Q: What does DFT (LDA) give for orthorhombic InGaS2 in I222 (remark: doubtful: it includes the strain energy of another functional's geometry)?
A: The formation energy is -0.51 eV per atom.

Experiment gives Li2Se (Fm-3m) a formation enthalpy of -96 kcal/mol (298 K).
Task: estimate the PW91 result for cubic lithium selenide in Fm-3m.
Answer: formation energy -1.32 eV per atom